{"compound": "Si3H8* → SiH3SiHSiH3* + H* on the Ni-terminated (100) surface of δ-Ni2Si (b < a < c setting) with 5.7 CO/nm² preadsorbed", "system": "simulation cell of 1.05 nm² in the surface plane", "method": "harmonic transition-state theory on r²SCAN+rVV10//rev-vdW-DF2", "remark": "the same calculation in rev-vdW-DF2 missed its lab check on clean surfaces' barriers; the layer rearranges into a higher form than its reference, and a lower one may exist; it may split as it lands", "log10(k1/s⁻¹), forward step, T = 200 °C": 7.9, "log10(k1/s⁻¹), forward step, T = 300 °C": 8.8, "log10(k1/s⁻¹), forward step, T = 400 °C": 9.4}
{"compound": "the reaction Al(CH3)Cl2* → AlCl2* + CH3* on Al/Ru-terminated RuAl(110)", "method": "harmonic transition-state theory on rev-vdW-DF2", "remark": "this method missed its lab check on barriers", "log10(k1/s⁻¹), forward step, T = 200 °C": 9.3, "log10(k1/s⁻¹), forward step, T = 300 °C": 9.8, "log10(k1/s⁻¹), forward step, T = 400 °C": 10.2, "log10(k_rev/s⁻¹) at 300 °C, per site at unit coverages": 10.2, "base-10 logarithm of the reactive sticking coefficient at 300 °C": 0.0}
{"compound": "bond-breaking step RuF5* → RuF4* + F* on hydrogen-precovered ruthenium (0001), 11.8 H nm⁻²", "system": "simulation cell of 1.02 nm² in the surface plane", "method": "harmonic transition-state theory on optB88-vdW//rev-vdW-DF2", "remark": "the same calculation in rev-vdW-DF2 missed its lab check on clean surfaces' barriers; may be too fast, as any rise to the separated fragments isn't counted", "log10(k1/s⁻¹), forward step, T = 200 °C": 10.0, "log10(k1/s⁻¹), forward step, T = 300 °C": 10.6, "log10(k1/s⁻¹), forward step, T = 400 °C": 11.1, "log10 of the probability of reaction per impinging gas molecule at 300 °C, provided the layer does not block it": 0.0}
{"compound": "decomposition of adsorbed Mo((CH3)3CN)2Cl2 into Mo(CH3C(CH2)(CH3)N)((CH3)3CN)Cl2* plus H* on molybdenum ((110) facet) preloaded with 14.3 Al per square nanometre", "system": "simulation cell of 1.75 nm² in the surface plane", "method": "harmonic transition-state theory on RPBE//rev-vdW-DF2", "remark": "an adsorbed state may be short-lived; it may split as it lands; may be too fast, as any rise to the separated fragments isn't counted", "log10(k1/s⁻¹), forward step, T = 200 °C": 2.7, "log10(k1/s⁻¹), forward step, T = 300 °C": 4.4, "log10(k1/s⁻¹), forward step, T = 400 °C": 5.7}
{"compound": "the reaction SiClOCH(CH3)2* → CH3CH(CH3)O* + SiCl* on Si/Ti-terminated Ti5Si3(0001)", "method": "harmonic transition-state theory on optB88-vdW//rev-vdW-DF2", "remark": "the same calculation in rev-vdW-DF2 missed its lab check on barriers; the program warned about an electronic state; the barrier may be too low, as DFT didn't follow the whole path", "log10(k1/s⁻¹), forward step, T = 200 °C": 7.1, "log10(k1/s⁻¹), forward step, T = 300 °C": 8.2, "log10(k1/s⁻¹), forward step, T = 400 °C": 9.0, "log10(k_rev/s⁻¹) at 300 °C, per site at unit coverages": 2.3}
{"compound": "reaction HfNF* + H* → HfN* + HF* on Hf/N-terminated HfN(100)", "method": "harmonic transition-state theory on optB88-vdW//rev-vdW-DF2", "remark": "the same calculation in rev-vdW-DF2 missed its lab check on barriers; freeing the products takes more than this barrier; a lower minimum lies just before the saddle; only an estimate, as no saddle converged; a reactant or product has no intact minimum", "log10 of the forward rate coefficient in s⁻¹ per surface site at 200 °C, for unit coverages of the reactants": -16.8, "log10 of the forward rate coefficient in s⁻¹ per surface site at 300 °C, for unit coverages of the reactants": -11.5, "log10 of the forward rate coefficient in s⁻¹ per surface site at 400 °C, for unit coverages of the reactants": -7.8}
{"compound": "cleavage of iodine from surface-bound SiICH3, with SiCH3 and I both staying adsorbed, on Mo5Si3(110) terminated by silicon", "method": "harmonic transition-state theory on rev-vdW-DF2", "remark": "this method missed its lab check on barriers", "log10(k1/s⁻¹), forward step, T = 200 °C": 9.8, "log10(k1/s⁻¹), forward step, T = 300 °C": 10.3, "log10(k1/s⁻¹), forward step, T = 400 °C": 10.6, "log10(k_rev/s⁻¹) at 300 °C, per site at unit coverages": 4.1}
{"compound": "reaction AlCl* → Al* + Cl* on Al/Cu-terminated η2-CuAl(001) (axes b < c < a)", "method": "harmonic transition-state theory on optB88-vdW//rev-vdW-DF2", "remark": "the same calculation in rev-vdW-DF2 missed its lab check on barriers", "log10(k1/s⁻¹), forward step, T = 200 °C": 9.5, "log10(k1/s⁻¹), forward step, T = 300 °C": 10.0, "log10(k1/s⁻¹), forward step, T = 400 °C": 10.4, "log10(k_rev/s⁻¹) at 300 °C, per site at unit coverages": 8.4, "base-10 logarithm of the reactive sticking coefficient at 300 °C": 0.0}
{"compound": "the reaction SiH3CH3* → CH3* + SiH3* on Ni/Si-terminated NiSi(111) precovered with 2.6 Si per nm²", "system": "1.16 nm² cell", "method": "harmonic transition-state theory on r²SCAN+rVV10//rev-vdW-DF2", "remark": "the same calculation in rev-vdW-DF2 missed its lab check on clean surfaces' barriers", "log10(k1/s⁻¹), forward step, T = 200 °C": -4.5, "log10(k1/s⁻¹), forward step, T = 300 °C": -2.0, "log10(k1/s⁻¹), forward step, T = 400 °C": -0.2, "log10(k_rev/s⁻¹) at 300 °C, per site at unit coverages": -9.6, "base-10 logarithm of the reactive sticking coefficient at 300 °C": -14.1}
{"compound": "the reaction MoH2Cp2* → MoH2(Cp)* + (Cp)* on Si-terminated tetragonal MoSi2(112) precovered with 4.8 CH3 per nm²", "system": "1.65 nm² cell", "method": "harmonic transition-state theory on RPBE//rev-vdW-DF2", "remark": "the surface itself rearranges; the layer rearranges into a higher form than its reference, and a lower one may exist; DFT didn't follow the whole path; may be too fast, as any rise to the separated fragments isn't counted; the reactant is unbound in this method, so this means little", "log10(k1/s⁻¹), forward step, T = 200 °C": -33.6, "log10(k1/s⁻¹), forward step, T = 300 °C": -25.5, "log10(k1/s⁻¹), forward step, T = 400 °C": -19.8}
{"compound": "(CH3)2NNH2* → CH3N(CH2)NH2* + H* on Ir(111) precovered with 2.9 CH2CHCH2/nm²", "system": "simulation cell of 1.03 nm² in the surface plane", "method": "harmonic transition-state theory on RPBE//rev-vdW-DF2", "remark": "the layer rearranges into a higher form than its reference, and a lower one may exist; may be too fast, as any rise to the separated fragments isn't counted; the reactant is unbound in this method, so this means little", "log10(k1/s⁻¹), forward step, T = 200 °C": 7.6, "log10(k1/s⁻¹), forward step, T = 300 °C": 8.6, "log10(k1/s⁻¹), forward step, T = 400 °C": 9.3}
{"compound": "the reaction cyclo[C(CHCH3)CHCHCHCH]* + O* → cyclo[C(CHCH2)CHCHCHCH]* + OH* on Rh(100)", "method": "harmonic transition-state theory on optB88-vdW//rev-vdW-DF2", "remark": "the same calculation in rev-vdW-DF2 missed its lab check on barriers; a lower path, on which other bonds change too, may exist", "log10 of the forward rate coefficient in s⁻¹ per surface site at 200 °C, for unit coverages of the reactants": 3.0, "log10 of the forward rate coefficient in s⁻¹ per surface site at 300 °C, for unit coverages of the reactants": 4.6, "log10 of the forward rate coefficient in s⁻¹ per surface site at 400 °C, for unit coverages of the reactants": 5.8, "log10(k_rev/s⁻¹) at 300 °C, per site at unit coverages": 2.3}
{"compound": "reaction CoCp(CO)2* → CoCp(CO)* + CO* on Si-terminated CoSi2(111) precovered with 5.4 CH3 per nm²", "system": "simulation cell of 1.49 nm² in the surface plane", "method": "harmonic transition-state theory on r²SCAN+rVV10//rev-vdW-DF2", "remark": "the same calculation in rev-vdW-DF2 missed its lab check on clean surfaces' barriers; the surface itself rearranges; may be too fast, as any rise to the separated fragments isn't counted", "log10(k1/s⁻¹), forward step, T = 200 °C": 10.7, "log10(k1/s⁻¹), forward step, T = 300 °C": 11.1, "log10(k1/s⁻¹), forward step, T = 400 °C": 11.4, "log10 of the probability of reaction per impinging gas molecule at 300 °C, provided the layer does not block it": 0.0}
{"compound": "TiSi2(131) surface step CH3CH(CH3)OH(ad) → CH3CH(CH3)O(ad) + H(ad) (Strukturbericht C54, Si/Ti-terminated, cell edges a < b < c)", "method": "harmonic transition-state theory on r²SCAN+rVV10//rev-vdW-DF2", "remark": "the same calculation in rev-vdW-DF2 missed its lab check on barriers", "log10(k1/s⁻¹), forward step, T = 200 °C": 8.7, "log10(k1/s⁻¹), forward step, T = 300 °C": 9.4, "log10(k1/s⁻¹), forward step, T = 400 °C": 9.9, "log10(k_rev/s⁻¹) at 300 °C, per site at unit coverages": 3.0, "base-10 logarithm of the reactive sticking coefficient at 300 °C": 0.0}
{"compound": "the reaction Sc(N(CH3)2)3* → Sc(N(CH3)2)2* + N(CH3)2* on Al/Sc-terminated Al3Sc(111) precovered with 15.3 Al per nm²", "system": "2.03 nm² cell", "method": "harmonic transition-state theory on rev-vdW-DF2", "remark": "this method missed its lab check on clean surfaces' barriers; the surface itself rearranges; an adsorbed state may be short-lived; only an estimate, as no saddle converged; may be too fast, as any rise to the separated fragments isn't counted", "log10(k1/s⁻¹), forward step, T = 200 °C": 2.3, "log10(k1/s⁻¹), forward step, T = 300 °C": 4.1, "log10(k1/s⁻¹), forward step, T = 400 °C": 5.4}
{"compound": "cleavage of hydrogen from surface-bound CH3CC, with CH2CC and H both staying adsorbed, on Ni2Al3(10-11) terminated by aluminum", "method": "harmonic transition-state theory on rev-vdW-DF2", "remark": "this method missed its lab check on barriers", "log10(k1/s⁻¹), forward step, T = 200 °C": 2.3, "log10(k1/s⁻¹), forward step, T = 300 °C": 4.1, "log10(k1/s⁻¹), forward step, T = 400 °C": 5.4, "log10(k_rev/s⁻¹) at 300 °C, per site at unit coverages": 3.0}
{"compound": "I-loss step SiIN(C(CH3)(NCH3))(CH3)* → SiN(C(CH3)(NCH3))(CH3)* + I* on the mixed Sc/Si-terminated ScSi(010) slab (axes c < a < b)", "method": "harmonic transition-state theory on r²SCAN+rVV10//rev-vdW-DF2", "remark": "the same calculation in rev-vdW-DF2 missed its lab check on barriers", "log10(k1/s⁻¹), forward step, T = 200 °C": 12.0, "log10(k1/s⁻¹), forward step, T = 300 °C": 12.1, "log10(k1/s⁻¹), forward step, T = 400 °C": 12.2, "log10(k_rev/s⁻¹) at 300 °C, per site at unit coverages": -0.8}
{"compound": "AlCl3* → AlCl2* + Cl* on Rh-precovered Al/Rh-terminated RhAl(110) (15.8 Rh/nm²)", "system": "simulation cell of 1.01 nm² in the surface plane", "method": "harmonic transition-state theory on RPBE//rev-vdW-DF2", "remark": "an adsorbed state may be short-lived; may be too fast, as any rise to the separated fragments isn't counted", "log10(k1/s⁻¹), forward step, T = 200 °C": 11.8, "log10(k1/s⁻¹), forward step, T = 300 °C": 12.0, "log10(k1/s⁻¹), forward step, T = 400 °C": 12.1}
{"compound": "cleavage of RuCl4* into RuCl3* and Cl* on CsCl-structured RuSi(110) with Ru/Si termination and 6.2 preadsorbed Cl per nm²", "system": "simulation cell of 0.97 nm² in the surface plane", "method": "harmonic transition-state theory on r²SCAN+rVV10//rev-vdW-DF2", "remark": "the same calculation in rev-vdW-DF2 missed its lab check on clean surfaces' barriers; the surface itself rearranges; the layer rearranges into a higher form than its reference, and a lower one may exist; an adsorbed state may be short-lived; the saddle has no imaginary mode on a rigid slab; the search may have missed a lower arrangement of the layer; may be too fast, as any rise to the separated fragments isn't counted; may be bound too weakly, as this method favours another spin", "log10(k1/s⁻¹), forward step, T = 200 °C": 11.1, "log10(k1/s⁻¹), forward step, T = 300 °C": 11.4, "log10(k1/s⁻¹), forward step, T = 400 °C": 11.6}
{"compound": "reaction AlI3* → AlI2* + I* on Al-terminated θ-CuAl2(001) precovered with 15.7 Al per nm²", "system": "simulation cell of 1.46 nm² in the surface plane", "method": "harmonic transition-state theory on r²SCAN+rVV10//rev-vdW-DF2", "remark": "the same calculation in rev-vdW-DF2 missed its lab check on clean surfaces' barriers; an adsorbed state may be short-lived; may be too fast, as any rise to the separated fragments isn't counted", "log10(k1/s⁻¹), forward step, T = 200 °C": 11.3, "log10(k1/s⁻¹), forward step, T = 300 °C": 11.5, "log10(k1/s⁻¹), forward step, T = 400 °C": 11.6}
{"compound": "SiH2Cl2* → SiH2Cl* + Cl* on Co/Si-terminated CoSi(100) with 3.4 preadsorbed CH2CHCH2 per nm²", "system": "simulation cell of 1.17 nm² in the surface plane", "method": "harmonic transition-state theory on rev-vdW-DF2", "remark": "this method missed its lab check on clean surfaces' barriers; the layer rearranges into a higher form than its reference, and a lower one may exist; an adsorbed state may be short-lived; it may split as it lands; the saddle has no imaginary mode on a rigid slab", "log10(k1/s⁻¹), forward step, T = 200 °C": 8.0, "log10(k1/s⁻¹), forward step, T = 300 °C": 8.8, "log10(k1/s⁻¹), forward step, T = 400 °C": 9.4}
{"compound": "SiH3CH3* → CH3* + SiH3* on tetragonal WSi2(112) (Si-terminated) with 18.5 W/nm² preadsorbed", "system": "simulation cell of 1.24 nm² in the surface plane", "method": "harmonic transition-state theory on r²SCAN+rVV10//rev-vdW-DF2", "remark": "the same calculation in rev-vdW-DF2 missed its lab check on clean surfaces' barriers; an adsorbed state may be short-lived; it may split as it lands; the layer is metastable; only an estimate, as no saddle converged; further bonds break past the saddle", "log10(k1/s⁻¹), forward step, T = 200 °C": 12.7, "log10(k1/s⁻¹), forward step, T = 300 °C": 12.6, "log10(k1/s⁻¹), forward step, T = 400 °C": 12.5}
{"compound": "HfF* → Hf* + F* step on HfSi(210) terminated by Si (axes b < c < a)", "method": "harmonic transition-state theory on RPBE//rev-vdW-DF2", "log10(k1/s⁻¹), forward step, T = 200 °C": -5.0, "log10(k1/s⁻¹), forward step, T = 300 °C": -2.0, "log10(k1/s⁻¹), forward step, T = 400 °C": 0.1, "log10(k_rev/s⁻¹) at 300 °C, per site at unit coverages": 7.9}
{"compound": "SiF3CH3* → SiF2CH3* + F* step on ZrSi2(021) with Si termination and axes c < a < b", "method": "harmonic transition-state theory on RPBE//rev-vdW-DF2", "remark": "DFT didn't follow the whole path; the reactant is unbound in this method, so this means little", "log10(k1/s⁻¹), forward step, T = 200 °C": 3.3, "log10(k1/s⁻¹), forward step, T = 300 °C": 4.8, "log10(k1/s⁻¹), forward step, T = 400 °C": 5.8}